Simulation summary

Au$_9$CuIn$_2$ [P4/mmm], Hg$_\text{Au}$ center (site 3 of 4), 1 out of 18 / HISS / density of states within about 0.4 eV of the Fermi level: 0.254 states/eV per atom
tungsten diarsenide (WAs$_2$) [C2/m], Sb$_\text{As}$ center (8-fold site), 1 out of 24 / GGA-PBEsol / density of states within about 0.4 eV of the Fermi level: 0.401 states/eV per atom
MgLa$_2$Sn$_8$ [Cmmm], Ge$_\text{Sn}$ center (site 2 of 3), 1 out of 24 / r2SCAN meta-GGA (remark: doubtful: this method may have relaxed the cell to another structure than the given one) / density of states within about 0.4 eV of the Fermi level: 0.497 states/eV per atom
HfZr$_2$NbTe$_8$ [P-1], Te$_\text{Zr}^{×}$ center, 24-atom supercell / optB88-vdW / density of states within about 0.4 eV of the Fermi level: 0.436 states/eV per atom